formula  space group  method  remark  formation energy from the elements [eV/atom]
Ag₈SbP₂  C2/m  PET-OMat-S (machine-learned potential)  -  0.11
LaNi₂S₄  I4₁/a  r²SCAN  -  -1.10
C₃Br₅AuClN  P2₁/m  optB88-vdW  doubtful: it includes the strain energy of another functional's geometry  0.06
LiCa₂AgP₂  P6̄m2  SOGGA11  -  -1.02
ordered InAs₀.₅Sb₀.₅  Ima2  PBEsol  -  -0.11
Mn7Pd9  I4/mmm  MS0  doubtful: it includes the strain energy of another functional's geometry  -0.54
Y₂ScInN₄  Pmm2  LDA  doubtful: it includes the strain energy of another functional's geometry  -1.81
TaSn₂Pt₂Se₁₀  C2/m  MACE-MPA-0 (machine-learned potential)  doubtful: it includes the strain energy of another functional's geometry  -0.41
LiSbO₃ (lithium metaantimonate)  R3̄c  r²SCAN  -  -1.82
Sn₂GeO₃  C2/c  PBEsol  -  -0.98
WOI₃  C2/m  rev-vdW-DF2  -  -0.96
AgCuCd₄  C2/m  HSE06  doubtful: it includes the strain energy of another functional's geometry  -0.02
Pt₅NiGeSi₂  I4̄m2  r²SCAN  -  -0.60
Sc4SeSTe4  Pm  r2SCAN+D3(BJ)  -  -1.60
Ti2CrCoPt2Al2  F222  PET-OMat-S (machine-learned potential)  -  -0.65
K₂LiSb  Cmcm  optPBE-vdW  -  -0.55